Simulation summary

Q: What does N12 give for a Zn-on-Co substitution in CoSi₄ (space group #139) (1/5 substitution)?
A: The substitution energy is 4.23 eV.